Computed values

Formula & Space group & System & Theory & Remark & Result \\
\hline
tetragonal VZnMg14O16 & #123 & - & r2SCAN+U & - & maximum local magnetic moment 2.19 Bohr magnetons; volume magnetization μ0M 0.00 T; E(lowest non-FM order) − E(FM) -41 meV per magnetic atom \\
triclinic V9Sc7O24 & #1 & - & r2SCAN+U & - & V/N 11.1 Å3/atom \\
triclinic CuCd2P2O8 & #2 & - & Boltzmann equation in the hybrid HSE06 & without scattering by spins & anisotropy factor κ_lat(max)/κ_lat(min) at T = 300 K from the BTE with the HSE06 hybrid functional 1.41; lowest principal lattice thermal conductivity (LTC) at 300 K from an HSE06 phonon BTE calculation 3.31 W/(m K); mean phonon thermal conductivity at 300 K from Boltzmann transport with the HSE06 hybrid functional 4.09 W/(m K) \\
monoclinic ZnAg2SiTe3S & #8 & - & r2SCANh & - & V/N 27.3 Å3/atom \\
monoclinic CdCu2GeTe2S2 & #5 & - & HSE06 hybrid DFT & - & ΔEf -0.39 eV atom⁻¹ \\
monoclinic MoLuO4 & #15 & - & harmonic phonons in HSE06 (with PBEsol+U's Born charges) & - & average phonon frequency (HSE06) 365 cm-1; HSE06 zero-point energy 67.9 meV atom⁻¹; lowest phonon frequency at cell-doubling wavevectors (HSE06, negative if imaginary) 66 cm-1; HSE06 maximum phonon frequency ω_max 861 cm-1; HSE06 rms displacement of O along one axis at 0 K 0.0545 Å; HSE06 mean force constant of O 229 N/m \\
monoclinic TaSc2C2 & #15 & - & r2SCAN meta-GGA & - & K0 149 GPa \\
monoclinic Y2O4 & #12 & - & perturbation theory (r2SCAN) & - & AMSET input high-frequency relative permittivity 3.9 \\
Dy3CuO & Cmcm & (023) surface & r2SCAN meta-GGA & - & specific surface energy 1.23 J m-2 \\
pyrochlore Sc2Mn2O7 & - & - & r2SCAN meta-GGA & - & maximum local magnetic moment 2.54 Bohr magnetons; volume magnetization μ0M 0.64 T; E(lowest non-FM order) − E(FM) 1 meV per magnetic atom \\
La2Ni2Cd3 & Cmmm & - & linear response in r2SCAN & - & λep 0.69 \\
Pd4Ta2O9 & P-3c1 & (10-12) surface & r2SCAN+U & perhaps lowered by a distortion & specific surface energy 0.68 J m-2 \\